First-principles data

We ran GGA-PBEsol on the ZnAlSbTe(11-20) surface (#160) (8.7 Å slab) and found that its ionization potential is 5.05 eV.